Compound, System, Method, Remark, Ni 2p3/2 binding energy shift relative to the substrate peak [eV]
"bare NiSi (010) substrate (Pnma axes, b < a, c)", "surface Ni atom (bonded to 5 Si, and to 2 C of the adsorbate; 0.1 Å above the adsorbate-free surface's top heavy atom) beside reacted Pt(MeCp)Me3 (split into C2H6Pt (on Ni and Si), C6H7 (on Ni and Si) and CH3 (on Si)), surface coverage 0.89 nm⁻²", PBEsol ΔSCF on r2SCAN+rVV10 geometries, "its lab check passed, but had no case like this; the thin slab distorts; the surface is metastable, as it has a lower form; other products may be lower", -0.84